Computed values

The band of the bend of OH bonded to Hf and Si (one mode per cell) at the reacting site before the step O-HfBr3* + H2S → O-HfBr2(SH)* + HBr (earlier: HfBr4 binds at O-H and loses Br as HBr) on alpha-cristobalite SiO2 (101) surface carrying 4.9 × 10¹⁴ single silanols/cm² (cell area 1.6 nm²) was studied in DFT-PBEsol (remark: not checked against measurements; rough, from few k-points), where its integrated IR absorption intensity per cell, summed over both in-plane polarisations equals 97 km/mol.

The band of the antisymmetric C-H stretch of CH2 bonded to C and N (3 modes per cell) at the reacting site after the step Si-H* + Hf(NEt2)4 → Si-Hf(NEt2)3* + HNEt2 on H-passivated Si(100)-2×1 surface made up of H–Si–Si–H dimers (cell area 1.2 nm²) was studied in r2SCAN+rVV10 (remark: not checked against measurements; the product may have lower forms), where its per-cell infrared absorption intensity for light polarized normal to the surface equals 24 km/mol.

The band of the umbrella of GeH3 bonded to Ge (one mode per cell) at the reacting site after the step GeH4(g) → GeH3* + H* (at the two atoms of one dimer (bare Ge and bare Ge)) on clean, 2×1-reconstructed (001) face of germanium (cell area 2.6 nm²) was studied in rev-vdW-DF2 (remark: not checked against measurements; the product may have lower forms), where its per-cell infrared absorption intensity for light polarized normal to the surface equals 110 km/mol.

The band of the antisymmetric N-H stretch of weakly hydrogen-bonded NH2 bonded to Hf and Si (one mode per cell) at the reacting site before the step N-Hf(NH2)(NEtMe)2* + NH3 → N-Hf(NH2)2(NEtMe)* + HNEtMe (earlier: Hf(NEtMe)4 binds at N-H and loses NEtMe as HNEtMe, then NH3 replaces the grafted group's NEtMe with NH2, releasing HNEtMe) on β-Si3N4(0001) with surface densities of 6.0 nm⁻² for NH2 and 6.0 nm⁻² for NH (cell area 1.5 nm²) was studied in DFT-PBEsol (remark: not checked against measurements; rough, from few k-points), where its integrated IR absorption intensity per cell, summed over both in-plane polarisations equals 42 km/mol.

Within rev-vdW-DF2, the band of the antisymmetric N-C stretch of CH3 bonded to N (one mode per cell) at the reacting site after the step O-H* + SiMe2(NMe2)2 → O-SiMe2(NMe2)* + HNMe2 on hydroxylated monoclinic HfO2(-111), with 2.3 terminal OH and 2.3 bridging OH per nm² (1.3 nm² cell) (remark: not checked against measurements; the product may have lower forms) is found to have a per-cell infrared absorption intensity for light polarized normal to the surface of 0.3 km/mol.

The band of the antisymmetric C-H stretch of CH3 bonded to C (6 modes per cell) at the reacting site before the step O-H* + O-SiH2(NHtBu)* → (O)2SiH2* + tBuNH2 (earlier: SiH2(NHtBu)2 binds at O-H and loses NHtBu as tBuNH2) on amorphous InGaZnO4 with 6.9 OH per nm² (1.2 nm² cell) was studied in rev-vdW-DF2 (remark: not checked against measurements; one small patch, and a learned potential made the glass), where its per-cell infrared absorption intensity for light polarized normal to the surface equals 81 km/mol.

The band of the C-C stretch of CH3 bonded to C (mixed with the rock of CH3 bonded to C; symmetric N-C stretch of CH bonded to two C and N; the highest in wavenumber of 3 such; one mode per cell) at the reacting site after the step SiH3(NiPr2) → SiH3* + NiPr2* on pristine Mo(110) slab (cell area 1.1 nm²) was studied in DFT-PBEsol (remark: not checked against measurements; the product may have lower forms), where its per-cell infrared absorption intensity for light polarized normal to the surface equals 0.3 km/mol.

Within DFT-PBEsol, the band of the in-plane vibration of H bonded to three Ru (the lower in wavenumber of 2 such; one mode per cell) at the reacting site after the step aniline → NHPh* + H* (aniline dissociates at a bond to H) on pristine Ru(0001) slab (cell area 1.0 nm²) (remark: not checked against measurements; the product may have lower forms) is found to have a per-cell infrared absorption intensity for light polarized normal to the surface of 0.1 km/mol.

Within DFT-PBEsol, the band of the bend of OH bonded to two Ir (mixed with the bend of CH bonded to two C and Ru; the lower in wavenumber of 2 such; one mode per cell) at the reacting site after the step RuCp2 → C10H9Ru* + H* (RuCp2 dissociates at a C-H bond of a ring) on Ir(111) with 0.25 ML of O in fcc hollows, (2×2) (cell area 1.0 nm²) (remark: not checked against measurements; the product may have lower forms) is found to have a per-cell infrared absorption intensity for light polarized normal to the surface of 3.1 km/mol.